Crystal & Symmetry & Functional & Remark & Energy of mixing from TaNb2WS8 and TaNb2WO8 in the Imm2 structure [meV/atom] \\
\hline
TaNb2WS2O6 & Cm & PET-MAD-S 1.6 (machine-learned potential) & doubtful: it includes the strain energy of another functional's geometry & 0.136 \\